Calculated properties

Crystal	System	Functional	Remark	Result
gas-phase protolysis Pt(CH3)3Cp + CH3CH2OH → Pt(CH3CH2O)(CH3)2Cp + CH4	-	r2SCAN-D4//ωB97X-D3(BJ)	the same calculation in ωB97M-V missed its lab check on activation energies	activation enthalpy at 298 K (from separated reactants, singlet path) 146.0 kJ/mol
theta-Al2O3	Hf_Al–Si_Al center, charge +1, spin 1/2, on the Al site with 4 O at a mean 1.77 Å and the Al site with 6 O at a mean 1.93 Å, about Cs symmetry, nucleus: Si with 4 O at 1.63 to 1.66 Å, part of the defect, 3.23 Å from the atom with the most spin	DD-PBE0 on HSE06 geometries	this charge is never the stable one	net spin on the atom (in its Voronoi cell) 0.001 electrons
silicon-doped AlAs (F-43m) with a dopant concentration of 6.8×10²⁰ atoms/cm³ (3.12% of the arsenic replaced)	neutral dopants arranged periodically, fixed undoped r2SCAN cell, without spin-orbit interaction	TASK on r2SCAN geometries	the same calculation in HSE06 missed its lab check	calculated change in the band gap (undoped host with as many holes in jellium) 0.028 eV; optical effective mass (undoped host with as many holes in jellium) 0.557 m_e; unscreened plasma energy (undoped host with as many holes in jellium) 1.30 eV
diffusion of the interstitial Cu along the Σ13 (31-40) twin boundary in WC-type TaN	-	RPBE	not checked against measurements	migration barrier (along [0001]) 2.15 eV; migration barrier (along [5-720]) 7.36 eV
a single Ti adatom at a B step (with a triangular microfacet) of Mg(0001)	-	transition-state theory on RPBE with r2SCAN+rVV10's prefactor	the same calculation in r2SCAN+rVV10 missed its lab check on barriers; the adatom is metastable, as it's lower once it enters or rearranges the surface; only a scale, as the barrier is under 3 kT	rate per path of hopping along the step's foot (400 °C) 1.7e+11 s⁻¹
acetic acid adsorbed on β-Si3N4(10-10) with 4.5 NH2 and 4.5 NH per nm²	non-dissociative adsorption, θ = 0.76 nm⁻²	r2SCAN+rVV10	not checked against measurements	adsorption energy (negative if bound) -0.98 eV
2H-AlN	Be_Al–V_N center, most stable configuration of each charge state	hybrid DFT (HSE06)	not checked against measurements	lowest principal value of the elastic dipole (positive if it expands the crystal) (charge +2, Fermi level at the valence band top) -2.1 eV; middle principal value of the elastic dipole (positive if it expands the crystal) (charge +2, Fermi level at the valence band top) 1.2 eV; highest principal value of the elastic dipole (positive if it expands the crystal) (charge +2, Fermi level at the valence band top) 12.1 eV
amorphous In-Zn oxide (In:Zn = 1:5)	Zn atom (bonded to 4 O at 1.88 to 2.09 Å), defect-free, quenched sample 5	DFT (r2SCAN)	such values missed their lab check; a learned potential made the glass	quadrupole coupling C_Q of ⁶⁷Zn -24.7 MHz; field-gradient asymmetry η 0.49